PBEsol + Landauer transport run on P at the Σ3 (111)[1-10] symmetric tilt grain boundary (coherent twin) in fcc Ir, substituting for Ir, 1.3 solute atoms per nm² (remark: the same calculation in r2SCAN missed its lab check on pure metals' clean boundaries; may not be converged) finished: solute-induced increase in specific grain boundary resistance = 0.116 fΩ m², RA product = 0.212 fΩ m², mean probability of electron backscattering at the interface = 28.9 %, ballistic Landauer conductance per unit area = 1.362 ×10¹⁵ S/m²
r2SCAN+rVV10 run on Co-doped m-ZrO2 (P21/c), 6.25 cat% Co, with 3.12% compensating O vacancies, zero external stress, random alloy modelled by one Zr30Co2O62 SQS finished: tr(ε^S)/3 (static, relative) = 19.2, lowest principal static dielectric constant at constant strain = 16.0, middle principal static relative permittivity at fixed strain = 20.2, highest principal static relative permittivity at constant strain = 21.2
r2SCAN run on In-Zn-O in the amorphous phase (In:Zn at. ratio 1:1), O atom (bonded to 3 In and 1 Zn; 3.27 Å from the defect) at an O vacancy (charge 0; the missing O was bonded to 1 In and 3 Zn; nearest metals In at 1.5 Å, Zn at 1.7 Å, Zn at 2.4 Å, Zn at 2.4 Å and In at 3.4 Å) (remark: such values missed their lab check; a learned potential made the glass) finished: C_Q (e²qQ/h) of ¹⁷O = 1.94 MHz, asymmetry parameter η of the electric field gradient tensor = 0.72
LAK + Landauer transport run on asymmetric 61.9° grain boundary (1 -5 5)/(-7 -1 1) (Σ17) in fcc Ag (remark: the same calculation in r2SCAN missed its lab check) finished: RA product = 0.145 fΩ m², mean reflection coefficient for electrons arriving from the (1 -5 5) grain = 13.2 %, mean reflection coefficient for electrons arriving from the (-7 -1 1) grain = 9.62 %, ballistic Landauer conductance per unit area = 0.7853 ×10¹⁵ S/m²
PBEsol ΔSCF on r2SCAN+rVV10 geometries run on dehydrated amorphous SiO2 with strained, exposed Si sites and 1.4 free OH/nm², O atom (bonded to C, and to Si of the surface) of intact adsorbed benzaldehyde, surface coverage 0.69 nm⁻² (remark: its lab check passed, but had no case like this; one small patch, and a learned potential made the glass; the surface is metastable, as it has a lower form; at best metastable, as a reacted form is lower) finished: O 1s XPS binding energy referred to the vacuum level of the surface before adsorption and calibrated to a single measured peak = 539.36 eV, O 1s BE shift from the substrate signal = 1.18 eV
HSE06-D3(BJ)//r2SCAN+rVV10 run on amorphous Si2N2O surface with 1.7 NH2/nm², 3.4 OH/nm² and 3.4 NH/nm², etch step (*NH)2(*O)Si(OH) + HF(g) → (*NH)2(*O)SiF + H2O(g) (HF replacing OH, with a neighbouring group of the surface as the proton's relay), at the Si atom initially bonded to two O (1.62, 1.66 Å) and two N (1.70, 1.73 Å), 1.62 Å bond cleaved, 1.18 nm² surface cell (remark: one patch of a glass that a learned potential made; one site of one small amorphous model; the surface is metastable, as it has a lower form) finished: computed gap between the highest occupied and lowest unoccupied levels of the thin slab before reaction, including surface states = 5.19 eV, highest occupied level of the slab relative to the vacuum level before reaction = -6.25 eV, LUMO level of the slab before the etch step (E_vac = 0) = -1.06 eV
HSE06 run on hexagonal La2O3 (P-3m1), Zn on La's site, net spin 1 μB at charge -2 and 0 μB at charge -3 (remark: one charge is never the lowest (negative U); such barriers missed their lab check, and real ones can be far lower) finished: classical thermal barrier for electron capture from the 1D configuration-coordinate model, starting charge state -2 = 0.03 eV, non-radiative electron-capture barrier by Marcus theory, starting from charge state -2 = 0.03 eV
DLPNO-CCSD(T)/CBS//B3LYP-D4 plus ωB97M-V/SMD solvation run on water-induced Si–H scission in Si(OH)2F-H under aqueous conditions, in neat water with 3 additional explicit waters, associative route (remark: this method missed its lab check) finished: Gibbs free energy of activation ΔG‡ at 25 °C for the greatest climb from the reactants or any previously reached minimum = 93.7 kJ/mol, log₁₀(k_TST/s⁻¹) per bond (pure H₂O, 25 °C) = -3.6
r2SCAN+rVV10 run on Si36F8O68 model of FSG (SiOF) containing 7 atom % F, one Kr atom, at the bottleneck of one simulation cell, centered 2.34 Å from the nearest atom of the unperturbed glass, shortest guest–host contact Kr···F 2.87 Å (remark: not checked against measurements; the glass is a bond-switching model) finished: permeation activation energy EP (maximum along the most favorable pathway through the glass, measured from the free gas) = 0.49 eV, migration barrier from the lowest-energy site to the highest saddle point on the most favorable path through the glass = 0.76 eV, zero-point contribution to the permeation barrier = 0.01 eV
PBEsol (partly with r2SCAN force constants) + T-matrix and Boltzmann transport run on 4H-CSi, Ag dopant on a C site, 4H structure at 300 K, h site of the C sublattice, defect charge +3, 1 × 10^20 defects per cm³, scattering by free carriers omitted, single-mode RTA (remark: the same calculation in r2SCAN missed its lab check on dopants that give free carriers; the defect's scattering is probably a little low; from a small supercell, whose images affect the defect strongly) finished: cut-off frequency below which phonon modes account for 50% of the lattice heat conduction = 4.7 THz, phonon MFP at 50% thermal conductivity accumulation = 270 nm
LC-ωPBE-D3(BJ)/SMD//B3LYP-D4 run on wet-etch step in which aqueous HF2⁻ cleaves SiH3-H at the Si-H bond, plus 3 explicit H2O, etchant conc. 1 M, proceeding associatively (remark: this method missed its lab check; the change with temperature is unreliable) finished: log10 of the per-bond transition state theory rate in s⁻¹ at 80 °C in 1 M etchant = 1.1
HSE06 on r2SCAN geometries run on amorphous In-Ga-Zn oxide (In:Ga:Zn = 3:1:2), O atom (bonded to 2 In, 1 Ga and 1 Zn at 2.02 to 2.24 Å), defect-free, quenched sample 2 (remark: such values missed their lab check; a learned potential made the glass) finished: C_Q (e²qQ/h) of ¹⁷O = 2.01 MHz
scalar-relativistic Hartree-Fock run on isolated neutral B–I atom pair, most stable electronic state found, E = 0 for the dissociated atoms (remark: not checked against measurements) finished: V(r = 1.1 Å) = 41.86 eV, V(r = 1.2 Å) = 27.15 eV, V(r = 1.3 Å) = 16.94 eV, V(r = 1.4 Å) = 9.984 eV, V(r = 1.5 Å) = 5.329 eV, V(r = 1.6 Å) = 2.268 eV
r2SCAN run on polar orthorhombic (Pca21) HfO2 with In on 6.25% of the cation sites and compensating vacancies on 1.56% of the O sites, (111) film, biaxial strain ε = -2%, one quasi-random cation arrangement in a Hf30In2O63 cell (remark: not checked against measurements) finished: a-axis length = 5.209 Å, b-axis length = 5.005 Å, unit-cell dimension along the c axis = 5.047 Å
ωB97M-V/SMD//B3LYP-D4 run on the first transition state in the aqueous cleavage of the Si-C bond of Si(OH)2F-CH2SiH3 (a cluster model of SiC or SiCO) by HF2⁻, 3 further explicit waters, etchant at 1 mol/L, associative path; at this point: Si-F forms and H transfer finished: Si-C Wiberg bond order (bond to the leaving group) = 0.78, central Si atomic charge (IAO) = 1.89 e, intrinsic atomic orbital (IAO) charge of the departing carbon = -1.14 e, bond order (Wiberg) of the nascent Si–F bond = 0.14
HSE06 on r2SCAN geometries run on In-Zn-O in the amorphous phase (In:Zn at. ratio 1:2), Zn atom (neighbours O at 1.91, 1.93 and 2.05 Å; nearest metal Zn at 2.93 Å; 1.86 Å from the defect) at an O vacancy (charge +1; the missing O was bonded to 1 In and 2 Zn; nearest metals Zn at 1.9 Å, Zn at 1.9 Å, In at 2.1 Å, Zn at 3.3 Å and Zn at 3.4 Å) (remark: a learned potential made the glass; this form is never the stable one in HSE06) finished: Ns↑ − Ns↓ in the atom's PAW sphere = 0.027 electrons, p component of the local spin magnetization in the PAW sphere = 0.038 electrons, on-site d spin population (PAW sphere) = 0.010 electrons